DFT results

Ag3ClF2 (space group I4/mmm)
functional: SCAN
remark: doubtful: it includes the strain energy of another functional's geometry
formation energy referenced to the Fm-3m phases of AgF and AgCl: 15.64 meV atom⁻¹